Bi3Y4 [No. 220], Sb_Bi, 1 out of 12
functional: r²SCAN+rVV10+SOC
remark: doubtful: it includes the strain energy of another functional's geometry
ΔE_sub: -0.69 eV

AlTi4C2S [No. 187]
functional: optB88-vdW
electronic DOS in a window of about ±0.4 eV centered on the Fermi energy: 0.361 states/eV per atom

YbRu2Ge2 [I4/mmm], (100) surface, 4.2 Å film
functional: r²SCAN
remark: doubtful: the average over energy may be far from the value at the Fermi level itself, and can even change the other way
electronic DOS in a window of about ±0.2 eV centered on the Fermi energy: 2.003 states/eV per atom

(11-20) Ga2In2P3As surface [No. 156], t_film = 4.0 Å
functional: HSE06
theoretical VBM–CBM gap: 2.63 eV

(100) ScY4S4 surface [No. 87], t_film = 8.4 Å
functional: GGA-PBEsol
work function: 2.55 eV

Mo3NbTi2N6 [No. 146], B_N (site 1 of 2), 1 out of 24
functional: r²SCAN
ΔE_sub: 2.13 eV

(010) Bi2PdRuHf2 surface [No. 122], t_film = 4.5 Å
functional: r²SCAN
ionization energy: 4.06 eV

Al6Cu2CoIr [No. 156], neutral V_Co, 40-atom supercell, elemental reference states
functional: MACE-MPA-0 (machine-learned potential)
defect formation energy: 1.86 eV

Nb3Ti3Zr, (001) film, roughly 15 angstroms thick, using the ordered phase's crystallographic axes, outermost zirconium atoms replaced by hafnium
functional: r²SCAN
electronic DOS in a window of about ±0.2 eV centered on the Fermi energy: 1.401 states/eV per atom

Mg3BN3 [P4/mmm], (110) surface, 10.9 Å film
functional: SCAN+rVV10
remark: doubtful: it includes the strain energy of another functional's geometry
γ_surf: 0.97 J/m2

SnTe [No. 62], Ge_Sn, 1 out of 16
functional: HSE06
remark: doubtful: it includes the strain energy of another functional's geometry
ΔE_sub: 0.52 eV

(110) Zr2Lu2O7 surface [No. 12], t_film = 10.9 Å
functional: HSE06
theoretical minimum vertical band gap: 5.024 eV

Ge3Si11 [No. 8], neutral V_Si (site 3 of 11), 28-atom supercell, Si-rich conditions
functional: LDA
remark: doubtful: it includes the strain energy of another functional's geometry
defect formation energy: 3.17 eV

AlCuCo [No. 216], Zn_Cu, 1 out of 8
functional: GGA-PBEsol
electronic DOS in a window of about ±0.4 eV centered on the Fermi energy: 1.027 states/eV per atom
electron spin polarization in an energy window around EF: -5.51 %

InClBr2 [No. 5], neutral Cl_Br (site 1 of 2), 32-atom supercell, elemental reference states
functional: PBEsol+D3(BJ)
remark: doubtful: it includes the strain energy of another functional's geometry
defect formation energy: -0.14 eV

(11-20) 1T-PdSe2 surface, t_film = 7.5 Å
functional: GGA-PBEsol
electronic DOS in a window of about ±0.2 eV centered on the Fermi energy: 0.481 states/eV per atom

AlCrSe3 [No. 11]
functional: rVV10
V/N: 24.1 A^3/atom

RhNiCu2Al4 [Amm2], neutral Rh vacancy, 32-atom cell
functional: HSE06
electronic DOS in a window of about ±0.4 eV centered on the Fermi energy: 0.232 states/eV per atom

scheelite-type ZrSiO4, Au_Zr, 1 out of 8
functional: MACE-MPA-0 (machine-learned potential)
ΔE_sub: 13.03 eV

(100) NiCr2B2 surface [No. 71], t_film = 10.6 Å
functional: HSE06
theoretical VBM–CBM gap: 0.00 eV

(010) CoAgF4 surface [No. 65], t_film = 10.9 Å
functional: r²SCAN+rVV10
remark: not the ground state; doubtful: it includes the strain energy of another functional's geometry
γ_surf: 0.33 J/m2

RuCaBa2O6 [No. 87]
functional: HSE06
remark: not the ground state
formation enthalpy: -2.18 eV/atom

Pt3RhCa2Si4 [No. 21], As_Si (site 3 of 3), 1 out of 12
functional: r²SCAN
electronic DOS in a window of about ±0.4 eV centered on the Fermi energy: 0.373 states/eV per atom

(110) half-Heusler IrTiAs surface, t_film = 10.4 Å
functional: r²SCAN+SOC
remark: doubtful: the gap is so narrow that the bands may be crossed or inverted
theoretical minimum vertical band gap: 0.078 eV

Pb5Sn3S2Se4Te2 [No. 139]
functional: r²SCAN
density: 7.131 g cm⁻³
mean distance to the closest neighbouring atom: 2.989 Å
lattice parameter a: 6.193 Å
c: 24.61 Å
average distance between Sn and its 6 nearest neighbours: 3.077 Å
average distance between Pb and its 6 nearest neighbours: 3.099 Å

Pb5CdS6 [C2/m], (010) surface, 12.3 Å film
functional: HISS+SOC
theoretical minimum vertical band gap: 1.726 eV

W3TeO12 [No. 148]
functional: HSE06
optical absorption threshold at 10 per micron: 3.688 eV
reflectivity at 589 nm: 19.00 %
589 nm refractive index: 2.545
k (589 nm): 0.000
193 nm refractive index: 1.565
k (193 nm): 1.615

Pt5S4Se6 [No. 164], neutral V_Se (site 3 of 3), 60-site supercell
functional: HSE06+D3(BJ)
theoretical energy separation between the highest filled and lowest empty states: 0.039 eV

Ga6Te3SeS2 [No. 8]
functional: r²SCAN+D3(BJ)
theoretical minimum vertical band gap: 1.424 eV

Sn4GeTe5 [I4], (110) surface, 13.9 Å film
functional: HSE06
theoretical minimum vertical band gap: 1.219 eV

Hf2IrSi2 [P4/mbm], (100) surface, 9.3 Å film
functional: r²SCAN
mean distance to the closest neighbouring atom: 2.550 Å
extent of the slab's atomic coordinates along the surface normal: 8.293 Å
shortest interatomic distance: 2.381 Å

(10-10) VRbBr3 surface [No. 194], t_film = 12.7 Å
functional: r²SCAN
mean distance to the closest neighbouring atom: 2.830 Å
extent of the slab's atomic coordinates along the surface normal: 10.70 Å
shortest interatomic distance: 2.630 Å